Formula	System	Theory	Remark	Average energy of the lowest minority-spin W d-like level in the conduction band referenced to the VBM [eV]	Bottom edge of the lowest W d level (minority spin) in the CB relative to the VBM [eV]	top of the lowest spin-minority W d-derived band in the CB, measured from the VBM [eV]	Lowest minority-spin CB W d level occupation [%]	W-projected weight of the lowest spin-minority W d state in the conduction band [%]
rutile GeO2 (P42/mnm) with W on 6.25% of the Ge sites (2.2×10²¹ cm⁻³)	periodic array of neutral dopants, at the undoped r2SCAN lattice, site symmetry mmm, no spin-orbit coupling	HSE06 on r2SCAN geometries	not checked against measurements; another form is close in energy, and other methods may prefer it	5.38	5.36	5.41	0.0	67